intermetallic HfAl [Cmcm] by GGA-PBEsol (remark: not checked against measurements) → Schottky disorder energy per formula unit, well-separated vacancies 5.17 eV, antisite pair formation energy (non-interacting defects) 2.35 eV, formation energy of an Hf Frenkel pair (isolated vacancy and interstitial) 6.88 eV, formation energy of an Al Frenkel pair (isolated vacancy and interstitial) 5.32 eV
AuAl [P21/m], cell with β = 92° by RPBE (remark: not checked against measurements) → Schottky disorder energy per formula unit, well-separated vacancies 1.32 eV, antisite pair formation energy (non-interacting defects) 1.72 eV, formation energy of an Au Frenkel pair (isolated vacancy and interstitial) 2.29 eV, formation energy of an Al Frenkel pair (isolated vacancy and interstitial) 2.38 eV
intermetallic Al3Li [Pm-3m] by r²SCAN (remark: not checked against measurements) → Schottky disorder energy per formula unit, well-separated vacancies 3.39 eV, antisite pair formation energy (non-interacting defects) 0.55 eV, formation energy of an Al Frenkel pair (isolated vacancy and interstitial) 3.39 eV, formation energy of an Li Frenkel pair (isolated vacancy and interstitial) 2.74 eV
zirconium silicide (Zr2Si) [I4/mcm] by GGA-PBEsol (remark: not checked against measurements) → Schottky disorder energy per formula unit, well-separated vacancies 10.20 eV, antisite pair formation energy (non-interacting defects) 5.49 eV, formation energy of an Zr Frenkel pair (isolated vacancy and interstitial) 9.75 eV, formation energy of an Si Frenkel pair (isolated vacancy and interstitial) 6.33 eV